Crystal & Symmetry & Theory & E$_{form}$ [eV/atom] & experimental value \\
\hline
IrB3S3 & R-3 & r²SCAN & -0.23 & - \\
CaMn2B2 & I4/mmm & r²SCAN & -0.18 & - \\
YRh$_3$ & Pm$\bar{3}$m & GGA-PBE & -0.47 & - \\
CsRbAu2 & P4/mmm & r2SCAN+rVV10 & -0.28 & - \\
Na$_2$CuMnO$_4$ & C2/m & r2SCAN+U & -1.66 & - \\
B2 CaTl & - & GGA-PBE & -0.45 & formation enthalpy = -163.2 kJ/mol \\
Mn2FeCl6 & Pnnm & r²SCAN & -1.43 & - \\
Cr3MnZnB5 & Cmcm & r²SCAN & -0.29 & - \\